Computed values

Formula	Space group	Case	Method	Remark	Result
α-quartz silica	P3_221	Tc_{Si}, total magnetic moment 1 μB for q = +2 and 2 μB for q = +1	DD-r2SCAN	such values missed their lab check	emission width at 0 K (electron capture at charge +2) 0.67 eV
interstitial Au in amorphous Ni55W45	-	relaxed from the largest voids, site-averaged	PBEsol on r2SCAN geometries	the same calculation in r2SCAN missed its lab check; a learned potential made the glass; other atoms move most in some hops; single hops understate the barrier to diffusion	barrier of the easiest single hop 2.18 eV
amorphous In-Ga mixed oxide with a molar In-to-Ga ratio of 2:1	-	O atom (neighbours Ga at 2.03 Å (which has 5 O), In at 2.08 Å (4 O), In at 2.14 Å (6 O); 2.39 Å from the defect) at an O vacancy (charge +2; the missing O was bonded to 4 In; nearest metals In at 2.2 Å, In at 2.4 Å, In at 2.6 Å, In at 2.7 Å and In at 3.5 Å)	HSE06 on r2SCAN geometries	such values missed their lab check; a learned potential made the glass	quadrupole coupling C_Q of ¹⁷O 4.22 MHz; field-gradient asymmetry η 0.39
orthorhombic antipolar HfO2 (space group No. 61, Pbca) containing tin on 6.25% of its cation sites	-	epitaxially strained to the (001) plane of the polar phase at 0% biaxial strain, in its own lowest-energy orientation, single Hf30Sn2O64 SQS	r2SCAN+rVV10	not checked against measurements	shortest edge of the pseudocubic cell 4.995 Å; middle edge of the pseudocubic cell 5.015 Å; longest edge of the pseudocubic cell 5.235 Å
3-atom niobium cluster supported on the bare (10-10) surface of wurtzite ZnO	-	lowest-energy structure found, unreacted with the surface	r2SCAN+rVV10	this method missed its lab check; rests on an intact structure that is metastable against reacting with the surface; the flat form isn't level	binding energy per atom against isolated adatoms (positive if bound) 1.33 eV; energy to detach one atom as an isolated adatom 1.82 eV; energy per atom relative to the bulk metal 2.01 eV; binding energy per atom against free atoms (positive if bound) 4.75 eV
amorphous Ga-Zn mixed oxide with a molar Ga-to-Zn ratio of 1:2	-	O atom (bonded to 4 Zn; 3.63 Å from the defect) at an O vacancy holding two H (charge 0; as two H on metals; the missing O was bonded to 4 Zn; nearest metals Zn at 1.6 Å, Zn at 1.8 Å, Zn at 2.3 Å, Zn at 2.6 Å and Zn at 3.4 Å)	LAK on r2SCAN geometries	such values missed their lab check; a learned potential made the glass	quadrupole coupling C_Q of ¹⁷O 2.85 MHz
2-atom Re nanocluster on the hydroxylated α-Al2O3(0001) surface carrying 15.3 bridging OH per nm²	-	adsorbed without reacting with the surface	HSE06+D3(BJ)//r2SCAN+rVV10	the same calculation in r2SCAN+rVV10 missed its lab check; may include a change of the surface itself; the flat form isn't level	energy of the heaped or upright form less the flat-lying form -0.17 eV
tetragonal rutile tin dioxide	-	S_{O}, total magnetic moment 1 μB for q = +5 and 0 μB for q = +4	DD-r2SCAN + one-dimensional multiphonon theory with HSE06 coupling	one charge is never the lowest (negative U); the same atoms are lower as another defect; it has rearranged away from the named sites; an unsure charge correction; such values missed their lab check badly, and real capture can be far faster	direct multiphonon capture cross-section at 300 K (electron capture at charge +5) 3.6e-17 cm²
m-hafnium oxide	-	Sc_{Hf}–V_{O} center, O site surrounded by 3 Hf atoms averaging 2.08 Å away, m_tot(q = 0) = 1 μB, m_tot(q = -1) = 0 μB, q = -1 not in its ground-state configuration	HSE06 + one-dimensional multiphonon theory	other routes probably dominate; such values missed their lab check badly, and real capture can be far faster	direct multiphonon capture cross-section at 300 K (electron capture at charge 0) 3.5e-17 cm²; direct multiphonon capture cross-section at 150 K (electron capture at charge 0) 4.8e-17 cm²; direct multiphonon capture cross-section at 450 K (electron capture at charge 0) 2.8e-17 cm²; direct multiphonon capture coefficient at 300 K (electron capture at charge 0) 3.3e-10 cm³/s; activation energy of the capture cross-section near 300 K (electron capture at charge 0) -0.01 eV
reaction Ir(cod)(Cp)* → Ir(cyclo[CCH2CH2CHCHCH2CH2CH])(Cp)* + H* on Ir(111) precovered with 5.6 NH per nm²	-	1.61 nm² cell, cod: 1,5-cyclooctadiene	harmonic transition-state theory on RPBE//rev-vdW-DF2	the layer has a lower arrangement that the search missed; the layer rearranges into a higher form than its reference, and a lower one may exist; the search may have missed a lower arrangement of the layer; may be too fast, as any rise to the separated fragments isn't counted; the reactant is unbound in this method, so this means little	log10 of the forward rate constant in s⁻¹ (200 °C) -7.7; log10 of the forward rate constant in s⁻¹ (300 °C) -4.1; log10 of the forward rate constant in s⁻¹ (400 °C) -1.6
interstitial Sb in amorphous Ta4N	-	relaxed from the largest voids, site-averaged	RPBE on r2SCAN geometries	not checked against measurements; a learned potential made the glass; the glass settled further at some sites	solution energy (against bulk Sb) 0.05 eV
4H-silicon carbide	-	Mg_{Si}–H_{i} center, minimum-energy configuration at every charge state	DD-r2SCAN	not checked against measurements	relaxation volume (charge -1, Fermi level at the valence band top) 10.1 Å³; relaxation volume (charge -1, Fermi level at the conduction band bottom) 9.7 Å³; slope of the formation energy with tensile biaxial strain in the (001) plane (charge -1, Fermi level at the valence band top) -268 meV/%; slope of the formation energy with tensile strain under uniaxial stress along [100] (charge -1, Fermi level at the valence band top, minimum over orientations) -116 meV/%; slope of the formation energy with tensile strain under uniaxial stress along [100] (charge -1, Fermi level at the valence band top, maximum over orientations) -102 meV/%
gallium nitride	-	B_{Ga}–Mn_{Ga} center, charge -1, spin 5/2, about C1 symmetry, nucleus: Ga with 4 N at 1.90 to 1.97 Å, 3.2 Å from the atom with the most spin	PBEsol on HSE06 geometries	-	quadrupole coupling eQVzz/h of ⁶⁹Ga -11.6 MHz; net spin on the atom (in its Voronoi cell) 0.015 electrons
O vacancy–F complex in the interface region of Al2O3 on the As-terminated (001) surface of In0.5Ga0.5As	-	depth 1.8 Å into a-Al2O3 above interface 1, the upper In0.5Ga0.5As(001) face with As termination	r²SCAN	one site in one model; the carrier is trapped on other atoms nearby; not checked against measurements	binding energy (positive if bound) relative to a free F atom (charge +1 before and after) 6.69 eV
NH3* dissociation to NH2* + H* on C6H6/Mo(321) with 1.2 C6H6 species/nm²	-	simulation cell of 1.67 nm² in the surface plane	harmonic transition-state theory on optB88-vdW//rev-vdW-DF2	the same calculation in rev-vdW-DF2 missed its lab check on clean surfaces' barriers	log10 of the forward rate constant in s⁻¹ (200 °C) 6.8; log10 of the forward rate constant in s⁻¹ (300 °C) 7.7; log10 of the forward rate constant in s⁻¹ (400 °C) 8.4; log10 of the backward rate constant in s⁻¹ (300 °C, per site at unit coverages) -4.9
O-doped AlN (P63mc, 6.25% of N sites substituted, 3.0×10²¹ cm⁻³)	-	neutral dopants in a periodic supercell, undoped r2SCAN lattice parameters, without SOC	TASK on r2SCAN geometries	not checked against measurements; its carriers are neither clearly free nor bound; the conduction band edge is ill-defined	shift on doping of the lowest level into which the conduction band edge splits -0.805 eV; spectral weight of the lowest level into which the conduction band edge splits 70 %; shift on doping of the second-lowest level into which the conduction band edge splits 0.483 eV; spectral weight of the second-lowest level into which the conduction band edge splits 27 %
neutral Si–N hydrolysis of Si(NH2)3-NH2 (Si3N4 cluster model) in water	-	extra explicit H2O: 6, medium: pure water, mechanism: associative	ωB97M-V/C-PCM//B3LYP-D4	this method missed its lab check; ωB97M-V's Si-N barriers are far below those from measured etch rates	Gibbs energy barrier at 25 °C (largest rise from the reactants or any minimum reached first) 86.9 kJ/mol; log10 of the Eyring rate per bond in s⁻¹ (25 °C, in pure water) -2.4
gas-phase reaction of WO2Cl2 with (CH3)3CNH2 giving WO2((CH3)3CNH)Cl and HCl	-	-	transition-state theory with Eckart tunneling on r2SCAN-D4//ωB97X-D3(BJ)	the same calculation in ωB97M-V missed its lab check on rates	log10 of the rate constant in cm³ molecule⁻¹ s⁻¹ (100 °C, high-pressure limit) -19.1; log10 of the rate constant in cm³ molecule⁻¹ s⁻¹ (200 °C, high-pressure limit) -18.3; log10 of the rate constant in cm³ molecule⁻¹ s⁻¹ (300 °C, high-pressure limit) -17.8; log10 of the rate constant in cm³ molecule⁻¹ s⁻¹ (400 °C, high-pressure limit) -17.5
amorphous Ga2O3	-	O atom (neighbours Ga at 1.80 Å (which has 4 O), Ga at 1.84 Å (4 O), Ga at 2.10 Å (5 O); 2.5 Å from the defect) at an O vacancy (charge 0; the missing O was bonded to 4 Ga; nearest metals Ga at 1.2 Å, Ga at 1.7 Å, Ga at 2.2 Å, Ga at 2.5 Å and Ga at 3.5 Å)	HSE06 on r2SCAN geometries	such values missed their lab check; a learned potential made the glass	quadrupole coupling C_Q of ¹⁷O -5.91 MHz; field-gradient asymmetry η 0.81
amorphous In-Ga oxide (In:Ga = 3:1)	-	O atom (neighbours Ga at 1.85 Å (which has 4 O), In at 2.16 Å (5 O), In at 2.24 Å (3 O); 3.08 Å from the defect) at an O vacancy (charge 0; the missing O was bonded to 3 In; nearest metals In at 1.6 Å, In at 2.2 Å, In at 2.6 Å, In at 2.8 Å and Ga at 3.0 Å), 1 eV broadening, energy scale calibrated to ZnO's measured peak	r2SCAN with a full core hole	such values missed their lab check; a learned potential made the glass	onset of the O K-edge absorption (where the cross-section reaches 0.25 Mb) 531.79 eV; centroid of the O K-edge absorption (over 528 to 548 eV) 538.05 eV; peak energy of the O K-edge absorption (1st of 3 peaks) 534.4 eV; peak energy of the O K-edge absorption (2nd of 3 peaks) 538.0 eV; peak energy of the O K-edge absorption (3rd of 3 peaks) 541.9 eV
reaction WH2Cp2* + O* → WH2(Cp)* + cyclo[CH(O)CHCHCHCH]* on W(110)	-	-	RPBE//rev-vdW-DF2	an adsorbate's ring lies on the surface, and has nearly left its metal; the saddle is only one stage's, and another may be higher; a lower path, on which other bonds change too, may exist; DFT didn't follow the whole path	activation barrier from the separately adsorbed reactants 2.20 eV
otherwise H-covered Si(001)-2×1	-	band of the umbrella of SiH3 bonded to Si (one mode per cell) at the reacting site after the step Si2H6(g) → SiH3* + SiH3* (at the two atoms of one dimer (bare Si and bare C)), 2.4 nm² cell	GGA-PBEsol	not checked against measurements; the product may have lower forms	infrared intensity (per cell, field normal to the surface) 63 km/mol
h-boron nitride	-	Mg_{B}–N_{B} center, charge 0, S = 1/2, close to C1 site symmetry, experimental lattice parameters	DD-PBE0 on HSE06 geometries	-	net spin on all the B atoms 0.12 electrons; net spin on all the Mg atoms 0.01 electrons; net spin on all the N atoms 0.87 electrons
gaseous HfF4(NCMe)	-	name: (acetonitrile)tetrafluorohafnium	binary-encounter-Bethe (BEB) theory on G0W0 levels//ωB97X-D3(BJ)	not checked against measurements	total electron-impact ionization cross section at 200 eV 12.7 Å²; total electron-impact ionization cross section at 500 eV 8.15 Å²; total electron-impact ionization cross section at 1000 eV 5.13 Å²
gaseous MoF4	-	name: molybdenum tetrafluoride	binary-encounter-Bethe (BEB) theory on G0W0 levels//ωB97X-D3(BJ)	not checked against measurements	total electron-impact ionization cross section at 100 eV 9.10 Å²; total electron-impact ionization cross section at 200 eV 8.34 Å²; total electron-impact ionization cross section at 500 eV 5.51 Å²; total electron-impact ionization cross section at 1000 eV 3.51 Å²
initially clean Au(100) after adsorption of 8.9 S atoms per nm²	-	reaction H2S(g) → S(surface) + H2(g), lateral cell area of 1.34 nm²	r2SCAN+rVV10	this method missed its lab check; a rebuilt layer, which a real surface needn't reach	mean reaction energy (from zero up to this coverage) -0.24 eV
Lu2Au2In	P4/mbm	-	r2SCAN + SOC	not checked against measurements; the lattice has imaginary phonons at 295 K in one or more functionals	Fermi surface area summed over both spins 17.9 Å⁻²; mean Fermi velocity 5.60 ×10⁵ m/s; density of states at the Fermi level 0.515 states/(eV atom)
Cl at the (21-31) twin boundary in hcp Ru	-	1.07 solute atoms per nm²	GGA-PBEsol	the same calculation in r2SCAN missed its lab check	segregation energy from its most stable site in bulk Ru (negative if bound) (most stable site) -2.29 eV
CH3Cl adsorbed on Al/Cu-terminated η2-CuAl(001) (axes b < c < a)	-	-	RPBE//rev-vdW-DF2	the same calculation in rev-vdW-DF2 missed its lab check	adsorption energy (negative if bound) 0.01 eV; formation energy (against CH4(g), HCl(g) and H2(g)) 0.95 eV
Ni2Si	Pnma	Cl migration by the interstitial mechanism, at the highest saddle for diffusion along [010], Cl next to 6 Ni and 3 Si, host Si displaced off the lattice sites	r²SCAN	-	vibrational energy ħω of Cl in the fixed host (lower of two modes across the path) 43 meV; vibrational energy ħω of Cl in the fixed host (higher of two modes across the path) 51 meV
gaseous WCl(NH2)	-	name: amidochlorotungsten	binary-encounter-Bethe (BEB) theory on G0W0 levels//ωB97X-D3(BJ)	not checked against measurements; a ground state's spin is unsure	total electron-impact ionization cross section at 50 eV 12.7 Å²; total electron-impact ionization cross section at 70 eV 13.0 Å²; total electron-impact ionization cross section at 100 eV 12.3 Å²; total electron-impact ionization cross section at 200 eV 9.55 Å²; total electron-impact ionization cross section at 500 eV 5.51 Å²; total electron-impact ionization cross section at 1000 eV 3.32 Å²
gaseous SiCl3(NH3)	-	name: amminetrichlorosilicon	binary-encounter-Bethe (BEB) theory on G0W0 levels//ωB97X-D3(BJ)	not checked against measurements	electron energy at the peak of the ionization cross section 66 eV